At the LAK with a full core hole on r2SCAN geometries level, an O atom (of a hydroxyl; neighbours Zn at 1.97 Å (which has 4 O), Zn at 2.01 Å (4 O), Zn at 2.06 Å (4 O); H at 1.006 Å; 1.01 Å from the defect) at interstitial H (charge +1; as a hydroxyl; nearest metals Zn at 2.2 Å, Zn at 2.3 Å, Zn at 2.4 Å, Zn at 2.5 Å and Zn at 2.6 Å) in amorphous In-Zn oxide (In:Zn = 1:5) (1 eV broadening, energy scale calibrated to ZnO's measured peak) (remark: such values missed their lab check; a learned potential made the glass) shows an onset of the O K-edge absorption (where the cross-section reaches 0.25 Mb) of 534.00 eV, a centroid of the O K-edge absorption (over 528 to 548 eV) of 539.53 eV and a peak energy of the O K-edge absorption (the only peak) of 538.8 eV.